First-principles data

Formula; Theory; Remark; Result
P63/mmc Co(0001) on Pnnm CaCl2(010); r²SCAN+rVV10 with HSE06 band edges; this method failed a lab check: a barrier's change between two metals on one substrate; "barrier height ΦBn 2.96 eV; barrier height ΦBp 4.08 eV"
amorphous Si0.6Al0.4O0.72N0.72 on a 4H-SiC substrate; r²SCAN with hybrid band edges; "a learned potential made the glass; this method failed a lab check: barrier for electrons"; conduction-band offset ΔEc (Si0.6Al0.4O0.72N0.72 relative to 4H-SiC) 1.79 eV
graphite/single-layer WSSe (Se side down) junction; r²SCAN+rVV10 with HSE06 band edges; this method failed a lab check: a barrier's change between two contacts, against spectra; "barrier height ΦBn 1.19 eV; barrier height ΦBp 0.742 eV"
Mn5Si3-type Ti5Si3 (10-10) on top of polar orthorhombic ZrO2 (110); r²SCAN+rVV10 with HSE06 band edges; this method failed a lab check: a barrier's change between two metals on one substrate; "barrier height ΦBn 0.875 eV; barrier height ΦBp 4.63 eV"
cubic Co2MnSi (111) on top of cubic C (111); r²SCAN+rVV10 with HSE06 band edges; this method failed a lab check: a barrier's change between two metals on one substrate; "barrier height ΦBn 4.01 eV; barrier height ΦBp 1.29 eV"
cubic HfRu (110) on top of orthorhombic MoO3 (100); r²SCAN+rVV10 with HSE06 band edges; this method failed a lab check: a barrier's change between two metals on one substrate; "barrier height ΦBn 0.221 eV; barrier height ΦBp 2.98 eV"
cubic TbHg (100) on top of cubic BaSnO3 (100); r²SCAN+rVV10 with HSE06 band edges; "this method failed a lab check: a barrier's change between two metals on one substrate; 4f levels left out"; "barrier height ΦBn -0.966 eV; barrier height ΦBp 3.55 eV"
tetragonal Pt2Si (112) on top of tetragonal SnO2 (100); r²SCAN+rVV10 with HSE06 band edges; this method failed a lab check: a barrier's change between two metals on one substrate; "barrier height ΦBn 0.0365 eV; barrier height ΦBp 2.82 eV"
film of AuGa2 on GaP (110); r²SCAN with HSE06 band edges; "this method failed a lab check: a barrier's change between two contacts on one III–V crystal; this method failed a lab check: a barrier's change between two nitrides or other such compounds on Si or Ge"; "barrier height ΦBn 1.42 eV; barrier height ΦBp 0.816 eV"
hexagonal Pt2B (0001) on top of cubic CaS (100); r²SCAN+rVV10 with HSE06 band edges; this method failed a lab check: a barrier's change between two metals on one substrate; "barrier height ΦBn 0.853 eV; barrier height ΦBp 2.54 eV"
NiTe2/single-layer WS2 junction; r²SCAN+rVV10 with HSE06 band edges; this method failed a lab check: a barrier's change between two contacts, against spectra; "barrier height ΦBn 0.842 eV; barrier height ΦBp 1.22 eV"
delafossite PtCoO2 (0001) on top of cubic Si (111); r²SCAN+rVV10 with HSE06 band edges; this method failed a lab check: a barrier's change between two metals on one substrate; "barrier height ΦBn 0.528 eV; barrier height ΦBp 0.588 eV"
film of Pt2Ge on InAlP2 (001); r²SCAN with HSE06 band edges; "this method failed a lab check: a barrier's change between two contacts on one III–V crystal; this method failed a lab check: a barrier's change between two nitrides or other such compounds on Si or Ge"; "barrier height ΦBn 0.937 eV; barrier height ΦBp 1.30 eV"
cubic YPt3 (111) on top of B1 MgO (100), fit 2; r²SCAN+rVV10 with HSE06 band edges; this method failed a lab check: a barrier's change between two metals on one substrate; "barrier height ΦBn 3.46 eV; barrier height ΦBp 3.23 eV"
Fm-3m Ag(100) on Cmcm Sr3Sn2O7(100); r²SCAN+rVV10 with HSE06 band edges; this method failed a lab check: a barrier's change between two metals on one substrate; "barrier height ΦBn 1.10 eV; barrier height ΦBp 3.03 eV"
rutile-type IrO2 (100) on top of tetragonal ZnF2 (100), fit 4; r²SCAN+rVV10 with HSE06 band edges; this method failed a lab check: a barrier's change between two metals on one substrate; "barrier height ΦBn 2.20 eV; barrier height ΦBp 3.96 eV"
cubic Mo3Si (100) on top of cubic CaO (100); r²SCAN+rVV10 with HSE06 band edges; this method failed a lab check: a barrier's change between two metals on one substrate; "barrier height ΦBn 1.80 eV; barrier height ΦBp 3.51 eV"
P-3m1 PtSe2(0001) on Fm-3m Li2Te(110), fit 2; r²SCAN+rVV10 with HSE06 band edges; this method failed a lab check: a barrier's change between two metals on one substrate; "barrier height ΦBn 2.26 eV; barrier height ΦBp 0.656 eV"
Ni (001)/SnO2 (100) (rutile structure) interface; r²SCAN+rVV10 with HSE06 band edges; -; barrier height ΦBn -0.285 eV
MgCu2-type NdPt2 (110) on top of tetragonal InGaP2 (112) [zincblende (110)]; r²SCAN+rVV10 with HSE06 band edges; "this method failed a lab check: a barrier's change between two metals on one substrate; 4f levels left out"; "barrier height ΦBn 0.889 eV; barrier height ΦBp 0.892 eV"
Fm-3m Au(110) on I-42d CuGaTe2(110); r²SCAN+rVV10 with HSE06 band edges; this method failed a lab check: a barrier's change between two metals on one substrate; "barrier height ΦBn 0.843 eV; barrier height ΦBp 0.357 eV"
rutile-type RuO2 (100) on top of trigonal Tm2O2S (0001); r²SCAN+rVV10 with HSE06 band edges; "this method failed a lab check: a barrier's change between two metals on one substrate; 4f levels left out"; "barrier height ΦBn 2.98 eV; barrier height ΦBp 1.15 eV"
rhombohedral SrSn2As2 (0001) on top of B1 MgO (100); r²SCAN+rVV10 with HSE06 band edges; this method failed a lab check: a barrier's change between two metals on one substrate; "barrier height ΦBn 3.92 eV; barrier height ΦBp 2.78 eV"
cubic MgAg (110) on top of trigonal MgBr2 (0001); r²SCAN+rVV10 with HSE06 band edges; this method failed a lab check: a barrier's change between two metals on one substrate; "barrier height ΦBn 1.04 eV; barrier height ΦBp 4.42 eV"